| Crystal | Space group | Theory | Result |
|---|---|---|---|
| Ni₂InGa₂ | P-3m1 | MACE-MPA-0 (machine-learned potential) | formation enthalpy -0.27 eV atom⁻¹ |
| HfTi₉Ge₆ | P312 | SOGGA | D(E) averaged from about 0.4 eV below to about 0.4 eV above EF 0.767 states/eV per atom |